Compound; Symmetry; System; Functional; Result
K2FrBr3; P-3m1, No. 164; -; r²SCAN+rVV10; "effective mass of conduction electrons within the a–b plane 0.38 m_0; electron mass parallel to the c-axis 0.45 m_0"
Co2Gd2I; P-6m2, No. 187; 155Gd Mössbauer effect; r²SCAN; "gadolinium isomer shift δIS (rel. to source in SmPd3 matrix) 0.22 mm/s; signed quadrupole coupling constant (QCC) of Gd 0.53 mm/s; electric field gradient Vzz at Gd 1.21 ×10²¹ V/m²; EFG asymmetry (Gd) 0.00"
ZnPd12Sc3; P4/mmm, No. 123; -; r²SCAN; "R(450 nm) 69 %; R(550 nm) 59 %; R(633 nm) 49 %; R(650 nm) 48 %"
NiCoZr2; P2_1/m, No. 11; -; r²SCAN; "unscreened plasma frequency 3.09 eV; rms band velocity at the Fermi level 2.65 ×10⁵ m/s; λ × ρ0 15.1 ×10⁻¹⁶ Ω m²; minimum plasma energy ħω_p 2.81 eV; maximum plasma frequency 3.44 eV; ρλ along the most favorable axis 13.2 ×10⁻¹⁶ Ω m²"
PbRb2Si2O7; C2/c, No. 15; -; r²SCAN; "minimum silicon–oxygen bond distance d_min 1.60 angstrom; minimum lead–oxygen bond distance d_min 2.15 angstrom; minimum rubidium–oxygen bond distance d_min 2.81 angstrom"
Ce2LiCl6; P2_1/c, No. 14; -; HSE06; calculated minimum vertical gap between the valence and conduction bands 0.25 eV
Ni2CrSi3; Pmc2_1, No. 26; -; r²SCAN; "R(450 nm) 43 %; R(550 nm) 45 %; R(633 nm) 46 %; R(650 nm) 47 %"
CrGaF3; P-1, No. 2; -; r²SCAN+U+rVV10; "K/G 1.38; speed of sound (longitudinal) 2.61 km s⁻¹; transverse speed of sound 1.58 km s⁻¹; mean acoustic wave velocity 1.75 km s⁻¹; Debye temperature TD 212 K; minimum lattice thermal conductivity κ_min 0.53 W m⁻¹ K⁻¹"
PtIrMoNb; Pmmm, No. 47; -; r²SCAN; "imaginary part of the interband dielectric function at 3 eV 27; imaginary part of the interband dielectric function at 5 eV 13"
BaCoN3; Cmcm; -; r²SCAN; "shortest N–N bond length 1.20 angstrom; minimum cobalt–nitrogen bond distance d_min 1.81 angstrom; minimum barium–nitrogen bond distance d_min 2.91 angstrom"
Cu2SrO3; Cmmm, No. 65; -; HSE06; highest Cu on-site moment magnitude within atom-centered spheres 0.67 μB
Hg3Rb2Te4; Pbcn, No. 60; -; r²SCAN+rVV10; "electron mass parallel to the c-axis 0.15 m_0; electron effective mass along b 0.19 m_0; conduction-band effective mass along a 0.29 m_0"
SnCaSb; Cmcm, No. 63; -; r²SCAN+rVV10; "absorption cross section per unit volume of a small sphere in water from 400 to 700 nm 18 μm²/μm³; absorption cross section per unit volume of a small sphere in water from 700 to 1350 nm 4.4 μm²/μm³"
Al2Ni2Si; P-3m1, No. 164; -; r²SCAN; "minimum nickel–silicon bond distance d_min 2.36 angstrom; minimum nickel–aluminum bond distance d_min 2.44 angstrom"
ZnH2Se2O6; P2_1/c, No. 14; -; r²SCAN; "absolute value of eQV_zz/h at the hydrogen nucleus 0.177 MHz; highest ν_NQR(H) 0.140 MHz; electric field gradient Vzz at Se -39.0 ×10²¹ V/m²; EFG asymmetry (Se) 0.45"
VTi3GaSe8; R3m, No. 160; -; r²SCAN; "single-crystal elastic constant C11 114 GPa; single-crystal elastic constant C12 37.8 GPa; single-crystal elastic constant C13 28.7 GPa; single-crystal elastic constant C33 102 GPa; single-crystal elastic constant C44 30.7 GPa; single-crystal elastic constant C14 5.5 GPa"